the aqueous oxidation of the Si-Sn bond of SiH3-SnH3 (a cluster model of SiGeSn) by H2O2, 3 further explicit waters, etchant at 1 mol/L, multistep oxidation / r²SCAN-D4/SMD//B3LYP-D4 (remark: this method missed its lab check) / Gibbs free energy of association of the separated reactants into the reactant complex at 25 °C: 31.0 kJ mol⁻¹ / free energy of activation for the first step (Si–O bond formation with Si–Sn bond scission and H transfer) measured from the separated reactants at 25 °C: 88.0 kJ mol⁻¹ / G(intermediate) − G(separated reactants) at 25 °C (bond broken, new group on the center): 61.0 kJ mol⁻¹ / Gibbs energy of the second transition state relative to the separated reactants (Sn-O forms, O-O breaks and 2 H transfers, 25 °C): 75.8 kJ/mol / relative free energy of the product complex (PC) at 25 °C, with the sum of the isolated reactants set to zero: -404.9 kJ mol⁻¹
the aqueous cleavage of the Si-O bond of Si(OH)F2-OSiH3 (a cluster model of SiO2) by acid hydrolysis with H3O⁺, 3 further explicit waters, etchant at 1 mol/L, associative path / r²SCAN-D4/SMD//B3LYP-D4 (remark: this method missed its lab check; probably too high, as the hydronium must stay beside the bond) / Gibbs free energy of association of the separated reactants into the reactant complex at 25 °C: 28.9 kJ mol⁻¹ / free energy of the Si–O bond-forming transition state TS1 relative to the isolated reactants at 25 °C: 57.0 kJ mol⁻¹ / Gibbs free energy at 25 °C of adduct intermediate Int1 referenced to the infinitely separated reactants: 45.5 kJ mol⁻¹ / G(TS2) − G(separated reactants) for H transfer at 25 °C: 64.7 kJ mol⁻¹ / free energy of intermediate 2 (an adduct) with respect to the isolated reactants at 25 °C: 65.7 kJ mol⁻¹ / relative Gibbs energy of intermediate 3 (adduct, 25 °C, separated reactants = 0): 64.1 kJ mol⁻¹
aqueous cleavage of the In-O bond of In(OH)2(H2O)-OZn(OH)(H2O)2 (a cluster model of an oxide of In, Ga, Zn or Sn, such as IGZO or ITO) by F⁻, 3 further explicit waters, etchant at 1 mol/L, a path on which the metal first binds the new group / PBE0-D3(BJ)/SMD//B3LYP-D4 (remark: this method missed its lab check; includes the metal's uptake of water; the metal may hold too few waters; forms with a further bridge, which can be much lower, were left out) / Gibbs free energy of association of the separated reactants into the reactant complex at 25 °C: 0.6 kJ mol⁻¹ / free energy of the In–F bond-forming transition state TS1 relative to the isolated reactants at 25 °C: 21.5 kJ mol⁻¹ / Gibbs free energy of the intermediate (bond intact, new non-water ligand on the metal) relative to the separated reactants at 25 °C: -0.5 kJ mol⁻¹ / ΔG_TS2 relative to the free reactants (In-O breaking, T = 25 °C): 29.8 kJ mol⁻¹ / relative free energy of the product complex (PC) at 25 °C, with the sum of the isolated reactants set to zero: 5.8 kJ mol⁻¹
reaction in water in which HF, acting with HCl, cleaves the Si–O bond of a Si(OSiH₃)F₂-OSiH₃ cluster used to model SiO₂, 3 further explicit waters, etchant at 1 mol/L, its parts already together, associative path / LC-ωPBE-D3(BJ)/SMD//B3LYP-D4 (remark: this method missed its lab check) / Gibbs free energy of association of the separated reactants into the reactant complex at 25 °C: 23.8 kJ mol⁻¹ / ΔG‡(TS1) vs. separated reactants (Si–F formation + H transfer, 25 °C): 52.2 kJ mol⁻¹ / Gibbs free energy at 25 °C of adduct intermediate Int1 referenced to the infinitely separated reactants: 44.5 kJ mol⁻¹ / G(TS2) − G(separated reactants) for H transfer at 25 °C: 45.0 kJ mol⁻¹ / free energy of intermediate 2 (an adduct) with respect to the isolated reactants at 25 °C: 43.3 kJ mol⁻¹ / Gibbs energy ΔG of the Si–O bond-breaking transition state TS3 at 25 °C referenced to infinitely separated reactants: 53.0 kJ mol⁻¹
aqueous cleavage of the Si-O bond of Si(OSi(OH)3)2F-OSi(OH)3 (a cluster model of SiO2) by water, 3 further explicit waters, in pure water, associative path / LC-ωPBE-D3(BJ)/SMD//B3LYP-D4 (remark: this method missed its lab check) / Gibbs free energy of association of the separated reactants into the reactant complex at 25 °C: -5.2 kJ mol⁻¹ / Gibbs free energy at 25 °C of adduct intermediate Int1 referenced to the infinitely separated reactants: 47.2 kJ mol⁻¹ / G(TS2) − G(separated reactants) for H transfer at 25 °C: 51.5 kJ mol⁻¹ / free energy of intermediate 2 (an adduct) with respect to the isolated reactants at 25 °C: 49.9 kJ mol⁻¹ / ΔG‡ for H transfer via TS3 measured from the separated reactants at 25 °C: 54.0 kJ mol⁻¹ / relative Gibbs energy of intermediate 3 (adduct, 25 °C, separated reactants = 0): 50.7 kJ mol⁻¹
aqueous Ge(SiH₃)₂F-SiH₃ + F⁻ reaction (Ge–Si cleavage, SiGe cluster model), 3 further explicit waters, etchant at 1 mol/L, direct path with no adduct / LC-ωPBE-D3(BJ)/SMD//B3LYP-D4 (remark: this method missed its lab check) / Gibbs free energy of association of the separated reactants into the reactant complex at 25 °C: 26.6 kJ mol⁻¹ / Gibbs energy of the transition state relative to the separated reactants (Ge-F forms, Ge-O forms, Ge-Si breaks and H transfer, 25 °C): 163.1 kJ/mol / relative free energy of the product complex (PC) at 25 °C, with the sum of the isolated reactants set to zero: 16.4 kJ mol⁻¹
the aqueous cleavage of the Ge-O bond of Ge(OH)2F-OSiH3 (a cluster model of SiGe's oxide) by OH⁻, 3 further explicit waters, etchant at 1 mol/L, associative path / r²SCAN-D4/SMD//B3LYP-D4 (remark: this method missed its lab check) / Gibbs free energy of association of the separated reactants into the reactant complex at 25 °C: -30.2 kJ mol⁻¹ / free energy of activation from the separated reactants to the first transition state at 25 °C (Ge–O bond formation with 2 hydrogen transfers): -10.0 kJ mol⁻¹ / relative Gibbs energy of the intermediate adduct (25 °C, separated reactants taken as zero): -67.1 kJ mol⁻¹ / ΔG_TS2 relative to the free reactants (Ge-O breaking, T = 25 °C): -21.8 kJ mol⁻¹ / relative free energy of the product complex (PC) at 25 °C, with the sum of the isolated reactants set to zero: -53.9 kJ mol⁻¹
H₃PO₄ attack on a Ge(OH)₃-OSiH₃ cluster representing oxidized SiGe with Ge–O bond rupture in aqueous medium, 3 further explicit waters, etchant at 1 mol/L, associative path / PBE0-D3(BJ)/SMD//B3LYP-D4 (remark: this method missed its lab check) / Gibbs free energy of association of the separated reactants into the reactant complex at 25 °C: 10.5 kJ mol⁻¹ / free energy of the Ge–O bond-forming transition state TS1 relative to the isolated reactants at 25 °C: 28.1 kJ mol⁻¹ / Gibbs free energy at 25 °C of adduct intermediate Int1 referenced to the infinitely separated reactants: 14.2 kJ mol⁻¹ / G(TS2) − G(separated reactants) for H transfer at 25 °C: 33.8 kJ mol⁻¹ / free energy of intermediate 2 (an adduct) with respect to the isolated reactants at 25 °C: 35.4 kJ mol⁻¹ / relative free energy of the product complex (PC) at 25 °C, with the sum of the isolated reactants set to zero: 15.8 kJ mol⁻¹
Si–O bond cleavage in Si(OSiH₃)(OH)₂-OSiH₃ (a cluster model of SiO₂) by HF in aqueous solution, 2 further explicit waters, etchant at 1 mol/L, associative path / PBE0-D3(BJ)/SMD//B3LYP-D4 (remark: this method missed its lab check) / Gibbs free energy of association of the separated reactants into the reactant complex at 25 °C: 18.7 kJ mol⁻¹ / free energy of activation from the separated reactants to the first transition state at 25 °C (Si–F bond formation with 2 hydrogen transfers): 67.5 kJ mol⁻¹ / Gibbs free energy at 25 °C of adduct intermediate Int1 referenced to the infinitely separated reactants: 49.9 kJ mol⁻¹ / free energy of intermediate 2 (an adduct) with respect to the isolated reactants at 25 °C: 45.8 kJ mol⁻¹ / Gibbs energy ΔG of the Si–O bond-breaking transition state TS3 at 25 °C referenced to infinitely separated reactants: 48.9 kJ mol⁻¹ / relative free energy of the product complex (PC) at 25 °C, with the sum of the isolated reactants set to zero: 12.3 kJ mol⁻¹
rupture of the Zr–N bond of Zr(OH)₃-NHZr(OH)₃ (a molecular model of the oxidised surface of zirconium nitride) by the OH⁻ anion in water, 3 further explicit waters, etchant at 1 mol/L, hydrolysis / ωB97M-V/C-PCM//B3LYP-D4 (remark: this method missed its lab check; includes the metal's uptake of water; the metal may hold too few waters; forms with a further bridge, which can be much lower, were left out) / Gibbs free energy of association of the separated reactants into the reactant complex at 25 °C: -219.6 kJ mol⁻¹ / relative free energy of the product complex (PC) at 25 °C, with the sum of the isolated reactants set to zero: -232.8 kJ mol⁻¹
the aqueous oxidation of the Ge-Te bond of GeH2(OH)-TeGeH3 (a cluster model of GeTe) by Br2, 3 further explicit waters, etchant at 1 mol/L, multistep oxidation / r²SCAN-D4/SMD//B3LYP-D4 (remark: this method missed its lab check) / Gibbs free energy of association of the separated reactants into the reactant complex at 25 °C: 11.3 kJ mol⁻¹ / Gibbs free energy of the intermediate (bond intact) relative to the separated reactants at 25 °C: -74.0 kJ mol⁻¹ / relative free energy of the product complex (PC) at 25 °C, with the sum of the isolated reactants set to zero: -152.0 kJ mol⁻¹
Ti–O bond cleavage in Ti(OH)₂F-OTi(OH)₃ (a cluster model of TiO₂) by H₃PO₄ in aqueous solution, 3 further explicit waters, etchant at 1 mol/L, a path on which the metal first binds the new group / PBE0-D3(BJ)/SMD//B3LYP-D4 (remark: this method missed its lab check; includes the metal's uptake of water; the metal may hold too few waters; forms with a further bridge, which can be much lower, were left out) / Gibbs free energy of association of the separated reactants into the reactant complex at 25 °C: -7.0 kJ mol⁻¹ / free energy of the Ti–O bond-forming transition state TS1 relative to the isolated reactants at 25 °C: -1.2 kJ mol⁻¹ / Gibbs free energy of the first intermediate (bond intact, new non-water ligand on the metal) relative to the separated reactants at 25 °C: -32.5 kJ mol⁻¹ / G(TS2) − G(separated reactants) for H transfer at 25 °C: -3.6 kJ mol⁻¹ / Gibbs free energy of the second intermediate (bond intact, new non-water ligand on the metal) relative to the separated reactants at 25 °C: -15.2 kJ mol⁻¹ / relative free energy of the product complex (PC) at 25 °C, with the sum of the isolated reactants set to zero: -2.9 kJ mol⁻¹